1. In₄B₃P₇ (Cm, no. 8): PET-OMat-S+D3(BJ) (machine-learned potential) Voigt–Reuss–Hill shear modulus 50.33 GPa, modulus of elasticity (Hill average) 127.4 GPa, ν_VRH 0.266, longitudinal wave speed cL in a polycrystal 5.875 km s⁻¹, vt (polycrystal) 3.317 km s⁻¹, elastic-constant Debye temperature TD 416.3 K
2. Sn₂Cu₂Ag₃Pd (Pm, no. 6): PET-MAD-S 1.6 (machine-learned potential) mean atomic volume 16.8 Å³/atom